First-principles data

Q: What does r2SCAN meta-GGA give for Ba2GaAl (R3m) (+4.5% biaxial strain in the (0001) plane, other dimensions held)?
A: The N(E) within ~0.2 eV of E_F is 0.537 states/eV per atom, the Fermi velocity averaged over the Fermi surface is 2.552 10⁵ m/s, the E_strain is 31.99 meV/atom and the ⟨σ_∥⟩ (tension positive) is 2.502 GPa.

Q: What does r2SCAN+D3(BJ) give for VSn intermetallic (No. 65)?
A: The N(E) within ~0.4 eV of E_F is 0.688 states/eV per atom.

Q: What does DFT (PBEsol) give for ZrRhPdAu intermetallic (No. 47) (uniaxial [010] strain of -0.8%)?
A: The minimum optical phonon frequency ω_min at the Γ point (imaginary modes negative) is 120.1 cm⁻¹.

Q: What does r2SCAN meta-GGA give for Li3PTeSe3 (No. 8)?
A: The average volume per atom is 25 Å3/atom.

Task: estimate the DFT-LDA result for the calcium magnesium arsenide CaMg5As4 (No. 164) (-4.5% isotropic strain within the (10-10) plane).
Answer: E_strain 30.99 meV/atom and ⟨σ_∥⟩ (tension positive) -5.472 GPa

Q: What does HSE06 hybrid DFT give for In3GaAs2Sb2 (No. 12)?
A: The heat of formation is 0.0 eV atom⁻¹.

Q: What does r2SCAN meta-GGA give for MgLu2GeO6 (No. 146) (+2.4% isotropic strain within the (0001) plane)?
A: The static ε_r is 15.

Q: What does PET-OMAD-S (machine-learned potential) give for the magnesium mercury sulfide Mg2Hg5S7 (No. 160) (+3% shear, axes [0001] and [1-100])?
A: The minimum optical phonon frequency ω_min at the Γ point (imaginary modes negative) is 14.80 cm⁻¹.

Task: estimate the DFT (PBEsol) result for ilmenite-type zinc metatitanate ((0001) biaxial strain, ε_∥ = +2.4%, ε_⊥ = 0).
Answer: static ε_r 33
Experimentally, unstrained ZnTiO3 (R-3) has a static permittivity of 19 (microwave dielectric resonator).

Task: estimate the PBEsol+DMFT result for TaPd2Ni intermetallic (No. 123).
Answer: calculated electronic band gap 0.0 eV

Task: estimate the PET-OMAD-S+D3(BJ) (machine-learned potential) result for TiOsIrAl intermetallic (No. 216).
Answer: v_L (polycrystal) 5.582 km s⁻¹, isotropic aggregate V_S 3.158 km s⁻¹ and Debye temperature from elastic wave velocities 439.4 K

Task: estimate the r2SCAN meta-GGA result for Fe3Ni3Sb2As (No. 174) (remark: not the ground state).
Answer: average volume per atom 15 Å3/atom

Q: What does r2SCAN meta-GGA give for HfZrCo2Zn intermetallic (No. 44) (uniaxial [010] strain of +1.5%)?
A: The longest Hf bond length in the first coordination shell is 3.365 Å and the average transverse strain is -0.441 %.

Q: What does DFT (PBEsol) give for Sr2Pd (Fm-3m)?
A: The heat of formation is -0.4 eV atom⁻¹.

Q: What does HSE06 hybrid DFT give for Hg2Zn4S5Se (No. 160)?
A: The minimum optical phonon frequency ω_min at the Γ point (imaginary modes negative) is 23.62 cm⁻¹.

Q: What does optB88-vdW give for the calcium platinum germanide CaPtGe (No. 44)?
A: The N(E) within ~0.2 eV of E_F is 0.371 states/eV per atom.

Task: estimate the PET-OMat-S (machine-learned potential) result for ZnSc4C2S (No. 187).
Answer: minimum optical phonon frequency ω_min at the Γ point (imaginary modes negative) 85.79 cm⁻¹

Q: What does r2SCAN meta-GGA give for Na2TeBr3Cl3 (No. 8)?
A: The directionally averaged hole effective mass (harmonic mean) is 2.767 m_e.

Q: What does EAM (force field) give for TiAl5 intermetallic (No. 38)?
A: The average volume per atom is 17 Å3/atom.

Q: What does PET-OMat-S (machine-learned potential) give for Li3LaBi2 intermetallic (No. 164) (remark: without LO-TO splitting)?
A: The highest optical phonon frequency at Γ is 338 cm⁻¹.

Q: What does HSE06 hybrid DFT give for ZrNb4 intermetallic (No. 12)?
A: The calculated electronic band gap is 0.0 eV.

Task: estimate the SevenNet-l3i5 (machine-learned potential) result for HfZrSi2As2 (No. 99).
Answer: average volume per atom 18 Å3/atom

Task: estimate the HSE06 hybrid DFT result for Ga2NAs (P3m1) (-1% biaxial strain in the (0001) plane).
Answer: N(E) within ~0.2 eV of E_F 0.095 states/eV per atom, E_strain 2.251 meV/atom and ⟨σ_∥⟩ (tension positive) -2.172 GPa

Task: estimate the DFT (PBEsol) result for Au2Pd2In intermetallic (No. 12).
Answer: bulk elastic modulus 165 GPa